DFT results

r²SCAN+rVV10 run on NaTmS2(10-14) [R-3m] grown on La2O3(110) [Ia-3] finished: work per unit area to separate the interface into two free surfaces = 1.14 J/m², minimum distance across the interface d_min = 2.11 Å, interface dipole = 2.18 eV
r²SCAN+rVV10 with HSE06 band edges run on BaCl2(001) [Pnma]/BaTiO3(100) [P4mm] junction finished: ΔE_v (BaCl2 relative to BaTiO3) = -0.273 eV, ΔE_c (BaCl2 relative to BaTiO3) = 2.69 eV
r²SCAN+rVV10 run on TiSe2(0001) [P-3m1] grown on AgCl(110) [Fm-3m], lattice match 2 (remark: this method failed a lab check: work of separation) finished: work per unit area to separate the interface into two free surfaces = 0.426 J/m²
HSE06 run on cubic ordered ZnSe0.75S0.25 [P-43m, #215] finished: min[E_CB2(k) − E_CB1(k)] for k near the CBM (HSE06, up to 5 eV) = 1.17 eV
r²SCAN+rVV10 with HSE06 band edges run on Sb(0001)–rock salt-type SrO(001) interface finished: n-type Schottky barrier height = 3.65 eV
r²SCAN+rVV10 run on ZnSiO3(110) [C2/c] grown on Ar(111) [Fm-3m] finished: work per unit area to separate the interface into two free surfaces = 0.142 J/m², minimum distance across the interface d_min = 3.24 Å, interface dipole = 0.239 eV
r²SCAN+rVV10 with HSE06 band edges run on MoSTe on PtSTe (remark: this method failed a lab check: barrier for holes) finished: ΔE_v (PtSTe relative to MoSTe) = -0.129 eV
r²SCAN+rVV10 with HSE06 band edges run on InGaAs2(112) [P-4m2] [zincblende (110)]/Bi2Al4O9(100) [Pbam] junction finished: ΔE_v (InGaAs2 relative to Bi2Al4O9) = 2.59 eV, ΔE_c (InGaAs2 relative to Bi2Al4O9) = -0.710 eV
r²SCAN+rVV10 run on V3Si(100) [Pm-3n] grown on Al(111) [Fm-3m] finished: work per unit area to separate the interface into two free surfaces = 3.30 J/m², minimum distance across the interface d_min = 2.45 Å, work function difference (V3Si minus Al) = -0.264 eV
r²SCAN+rVV10 run on Na(110)–HfO2(001) (baddeleyite type) interface finished: interlayer distance at the interface = 1.41 Å
r²SCAN+rVV10 run on SrN2O6(100) [Pa-3] grown on Ga2AsP(001) [P-4m2] [zincblende (100)] finished: work per unit area to separate the interface into two free surfaces = 0.336 J/m², minimum distance across the interface d_min = 2.24 Å, interface dipole = 0.111 eV
r²SCAN+rVV10 with HSE06 band edges run on BaTe2(100) [I4/mcm]/MoSe2(0001) [P6_3/mmc] junction finished: ΔE_v (BaTe2 relative to MoSe2) = 0.964 eV, ΔE_c (BaTe2 relative to MoSe2) = 0.643 eV